| compound | symmetry | functional | computed E$_g$^dir [eV] | computed band-gap energy (incl. SOC) [eV] | mass density [g/cm^3] | signed distance to the hull of all other phases (positive above) [meV atom⁻¹] |
|---|---|---|---|---|---|---|
| LiZnAlSb$_2$ | P-4m2 | HSE | 1.24 | 1.01 | 4.66 | 52 |